Computed values

Pb2CdSTe2 in P-3m1, #164
functional: r²SCAN
mean electron effective mass: 0.20 electron masses

Pt4AlGa3Ge4 in P-43m, #215
functional: r²SCAN
lattice constant a: 5.957 Å
density: 10.27 g/cm³
mean distance to the nearest neighbour: 2.568 Å

K3MgCuBiO6 in C2, #5
functional: GGA-PBEsol
largest spin moment on one atom: 0.580 μB

Zr2TiS3H3Br3 in Cm
functional: MACE-MPA-0+D3(BJ) (machine-learned potential)
remark: without LO-TO splitting
highest zone-center phonon frequency: 1110 cm⁻¹

γ-TiCu in P4/nmm, #129, +1.5% shear, axes [100] and [001]
functional: GGA-PBEsol
remark: without LO-TO splitting
highest zone-center phonon frequency: 311 cm⁻¹

SnSi3Ge4 in P3m1, #156
functional: r²SCAN+rVV10
formation energy: 0.1 eV per atom

Sn4GeTe5 in R-3m, #166
functional: GGA-PBEsol
elastic constant C44: 54.07 GPa
Poisson's ratio (Hill average): 0.222
longitudinal speed of sound in a polycrystal: 3.767 km/s
transverse speed of sound in a polycrystal: 2.251 km/s
elastic Debye temperature: 238.8 K
experimental value: Sn0.8Ge0.2Te (alloy, NaCl type, Fm-3m): Debye temperature = 130 K (powder, effective value for Sn atoms, cubic phase, p-type, Mössbauer recoilless fraction)

BaSrMgB2O6 in Cm
functional: mTASK
mean electron effective mass: 1.21 electron masses

Ba2AgCuSb2 in P-6m2
functional: GGA-PBEsol
elastic constant C44: 28.68 GPa
Poisson's ratio (Hill average): 0.245
longitudinal speed of sound in a polycrystal: 3.654 km/s
transverse speed of sound in a polycrystal: 2.125 km/s
elastic Debye temperature: 227.6 K

Ni4Mg3In5 in P-43m, #215
functional: r²SCAN
volume: 19 Å³ per atom

Ta5Pd in Cmmm
functional: HSE
remark: without LO-TO splitting
highest zone-center phonon frequency: 182 cm⁻¹

MgCd4Te5 in I-4m2, #119
functional: MS2
formation energy: -0.5 eV per atom

Pb2SiGe3 in Cm
functional: r²SCAN+rVV10
density of states within about 0.2 eV of the Fermi level: 0.083 states/eV per atom

Cu3Ag in I4/mmm, #139
functional: r²SCAN
resistivity at 300 K: 2 μΩ cm

SbP3 in R3, #146
functional: r²SCAN
remark: without LO-TO splitting
highest zone-center phonon frequency: 405 cm⁻¹

CaClAt in P4/nmm, #129
functional: PET-MAD-S 1.6+D3(BJ) (machine-learned potential)
volume: 30 Å³ per atom

LiScAlBiO6 in R3, -1.5% uniaxial strain along [1-100]
functional: GGA-PBEsol
remark: without LO-TO splitting
highest zone-center phonon frequency: 674 cm⁻¹

Cd3Hg2S4Te in R3m, #160
functional: PET-OMat-S+D3(BJ) (machine-learned potential)
bulk modulus: 52 GPa

Cd3HgTe4 in R3m, +2.25% uniaxial strain along [1-100]
functional: r²SCAN
lowest optical phonon at the zone centre (negative if imaginary): 19.36 cm⁻¹

BaPt2Sn2 in I4/mmm, #139
functional: SevenNet-l3i5 (machine-learned potential)
lowest optical phonon at the zone centre (negative if imaginary): -48.10 cm⁻¹

Ru2Al in P-3m1, #164, with the lattice vectors of Cu2Al
functional: DFT-LDA
density of states within about 0.2 eV of the Fermi level: 1.105 states/eV per atom
spin polarisation near the Fermi level: 1.31 %
largest spin moment on one atom: 0.439 μB

Pt2AuZn3 in P4/mmm, at 3 GPa
functional: HSE
lowest optical phonon at the zone centre (negative if imaginary): 47.81 cm⁻¹

Rh5Pt in Cmmm, #65
functional: SevenNet-0 (machine-learned potential)
remark: without LO-TO splitting
highest zone-center phonon frequency: 205 cm⁻¹

Ti4GaC2S in P-6m2, #187
functional: AM05
volume: 13 Å³ per atom

In6NbSbTe4 in C2/m, #12
functional: r²SCAN
density of states within about 0.4 eV of the Fermi level: 0.427 states/eV per atom
shear modulus (Hill average): 13.54 GPa
Young's modulus (Hill average): 35.88 GPa
Poisson's ratio (Hill average): 0.325
longitudinal speed of sound in a polycrystal: 2.783 km/s
transverse speed of sound in a polycrystal: 1.419 km/s

Cs2Na3LiAs2 in Pm, #6
functional: GGA-PBEsol
shear modulus (Hill average): 6.95 GPa
Young's modulus (Hill average): 18.11 GPa
Poisson's ratio (Hill average): 0.303
longitudinal speed of sound in a polycrystal: 2.749 km/s
transverse speed of sound in a polycrystal: 1.462 km/s
elastic Debye temperature: 154.2 K

Ba2CaSe3 in P-3m1, #164
functional: N12
static dielectric constant: 15

ScGa5N6 in Cm, #8
functional: GGA-PBEsol
formation energy: -0.7 eV per atom

HfPdNi2Ge2 in P4mm, #99, under biaxial strain of +3% in the (001) plane, other dimensions fixed
functional: DFT-LDA
density of states within about 0.2 eV of the Fermi level: 0.977 states/eV per atom
energy relative to the unstrained cell: 24.74 meV/atom
mean in-plane stress, positive in tension: 8.891 GPa

La2NbAsO8 in I-4m2, #119, biaxial ε∥ = -1%, (100) plane
functional: r²SCAN
volume: 16 Å³ per atom

SrPdSb in P-6m2, #187
functional: LAK
calculated band gap: 0.0 eV

MgZrGa2 in P4/mmm, #123
functional: MACE-MPA-0 (machine-learned potential)
remark: without LO-TO splitting
highest zone-center phonon frequency: 268 cm⁻¹